Within TASK, wurtzite MgO (space group #186) is found to have a theoretical difference between the minimum direct gap and the fundamental gap with the TASK functional of 0.00 eV.
CuAu-ordered CuAlSe2 (space group #115) was studied in TASK, where its theoretical difference between the minimum direct gap and the fundamental gap with the TASK functional equals 0.00 eV.
CaSiTeO6 (space group P-6c2) was studied in TASK, where its theoretical difference between the minimum direct gap and the fundamental gap with the TASK functional equals 0.29 eV.
Within TASK, Be2B2O5 (space group P21) is found to have a theoretical difference between the minimum direct gap and the fundamental gap with the TASK functional of 0.43 eV.
Se6S2 (space group #70) was studied in TASK, where its theoretical difference between the minimum direct gap and the fundamental gap with the TASK functional equals 0.07 eV.
ZrNH (space group F-43m) was studied in TASK, where its theoretical difference between the minimum direct gap and the fundamental gap with the TASK functional equals 0.18 eV.
Within TASK, Y3AsN4 (space group #217) is found to have a theoretical difference between the minimum direct gap and the fundamental gap with the TASK functional of 0.34 eV.
Within TASK, Zn4InO5(NO3) (space group #4) is found to have a theoretical difference between the minimum direct gap and the fundamental gap with the TASK functional of 0.00 eV.
HfSnO3 (space group #148) was studied in TASK, where its theoretical difference between the minimum direct gap and the fundamental gap with the TASK functional equals 0.82 eV.
Within TASK, ZnGa2GeP4 (space group #82) is found to have a theoretical difference between the minimum direct gap and the fundamental gap with the TASK functional of 0.21 eV.
Within TASK, Zn4BeO5 (space group #4) is found to have a theoretical difference between the minimum direct gap and the fundamental gap with the TASK functional of 0.00 eV.
Within TASK, chalcopyrite GaAlAs2 is found to have a theoretical difference between the minimum direct gap and the fundamental gap with the TASK functional of 0.01 eV.